compound & case & method & remark & result \\
\hline
Ru(CH$_{2}$CHCH$_{2}$)(CH$_{2}$CCH$_{2}$)(ads) → Ru(CH$_{2}$CHCH$_{2}$)(ads) + CH$_{2}$CCH$_{2}$(ads) on Ru(0001) & - & RPBE//rev-vdW-DF2 & the top lies below the separated reactants or products & activation barrier from the adsorbed reactant -0.04 eV \\
Al(CH$_{3}$)$_{2}$Cl* dissociation to Al(CH$_{3}$)$_{2}$* + Cl* at the (110) surface of molybdenum & - & rev-vdW-DF2 & this method missed its lab check; it probably has a faster way to split & activation barrier from the adsorbed reactant 0.01 eV; energy of the transition state relative to the gas-phase reactant -2.00 eV \\
*CH$_{3}$CO → *CH$_{2}$CO + *H on Ir(111) predosed with zinc to 15.5 atoms nm⁻² & 1.03 nm² cell & r2SCAN+rVV10//rev-vdW-DF2 & the same calculation in rev-vdW-DF2 missed its lab check on clean surfaces' barriers & activation barrier from the adsorbed reactant 1.66 eV; reverse activation barrier from the separately adsorbed products 0.69 eV; energy of the transition state less that on the clean surface, both relative to the gas 2.33 eV \\
reaction RhCp(CO)2* → Rh(CO)2* + (Cp)* on Rh(111) precovered with 5.1 O per nm² & 1.57 nm² cell & rev-vdW-DF2 & this method missed its lab check on clean surfaces' barriers; a lower path may have been missed; DFT didn't follow the whole path & activation barrier from the adsorbed reactant 1.39 eV; energy of the transition state relative to the gas-phase reactant -1.35 eV \\
CHC* dissociation to C2* + H* on the IrAl(110) surface exposing both Al and Ir & - & rev-vdW-DF2 & this method missed its lab check & activation barrier from the adsorbed reactant 1.06 eV \\